Task: estimate the HISS result for Si dangling-bond defect of the N_2O≡Si type near the interface of Si4O5N2 on Si(001) (4.1 Å into the amorphous Si4O5N2 from interface 1, total charge 0, reaction: Si-H + H2O → Si-OH + H2) (remark: one path at one site in one model; an end point may not be fully relaxed; not checked against measurements).
Answer: energy of the reaction's starting structure, taking the isolated uncharged passivated site plus H2O in vacuum as zero -0.11 eV, energy at the top of the reaction barrier, taking the isolated uncharged passivated site plus H2O in vacuum as zero -0.04 eV and product-state energy referenced to the isolated neutral passivated defect and gaseous H2O -2.04 eV

Task: estimate the RPBE result for a Si dangling bond (backed by two Ge and one O) near the interface of HfO2/SiO2 on Si0.75Ge0.25(001) strained to Si (0.4 Å into the Si0.75Ge0.25 from interface 4, the lower (001) face of Si0.75Ge0.25 against SiO2, total charge 0, reaction: Si-F + H2O → Si-OH + HF) (remark: one path at one site in one model; not checked against measurements).
Answer: energy of the reaction's starting structure, taking the isolated uncharged passivated site plus H2O in vacuum as zero -0.77 eV, energy at the top of the reaction barrier, taking the isolated uncharged passivated site plus H2O in vacuum as zero 1.63 eV and product-state energy referenced to the isolated neutral passivated defect and gaseous H2O 1.20 eV

Q: What does r2SCAN+rVV10 give for a Si dangling bond (backed by two Si and one O) near the interface of SiO2 on Si(001) (1.2 Å into the Si from interface 1, total charge 0, reaction: Si-H + H2O → Si-OH + H2) (remark: one path at one site in one model; not checked against measurements)?
A: The energy of the reaction's starting structure, taking the isolated uncharged passivated site plus H2O in vacuum as zero is -0.63 eV and the energy at the top of the reaction barrier, taking the isolated uncharged passivated site plus H2O in vacuum as zero is 0.66 eV.

Task: estimate the r2SCAN result for a Si_3≡Si• defect near the interface of the HfO2/SiO2/Si(001) stack (0.6 Å into the Si from interface 4, the lower (001) face of Si against SiO2, total charge 0, reaction: Si-H + H2O → Si-OH + H2) (remark: one path at one site in one model; an end point may not be fully relaxed; the path dips below its start; not checked against measurements).
Answer: energy of the reaction's starting structure, taking the isolated uncharged passivated site plus H2O in vacuum as zero 0.23 eV

Task: estimate the r2SCAN+rVV10 result for Si dangling-bond defect of the N_2O≡Si type near the interface of Si2N2O on Si(001) (3.4 Å into the amorphous Si2N2O from interface 2, total charge 0, reaction: Si-H + H2O → Si-OH + H2) (remark: one path at one site in one model; not checked against measurements).
Answer: energy of the reaction's starting structure, taking the isolated uncharged passivated site plus H2O in vacuum as zero 0.07 eV, energy at the top of the reaction barrier, taking the isolated uncharged passivated site plus H2O in vacuum as zero 1.82 eV and product-state energy referenced to the isolated neutral passivated defect and gaseous H2O -0.47 eV

Task: estimate the r2SCAN result for a Si dangling bond (backed by three O) near the interface of SiO2 on the polar faces of 4H-SiC (4.6 Å into the amorphous SiO2 from interface 1, the Si face, (0001), of 4H-SiC against SiO2, total charge 0, reaction: Si-F + H2O → Si-OH + HF) (remark: one path at one site in one model; not checked against measurements).
Answer: energy of the reaction's starting structure, taking the isolated uncharged passivated site plus H2O in vacuum as zero -0.27 eV and product-state energy referenced to the isolated neutral passivated defect and gaseous H2O 0.15 eV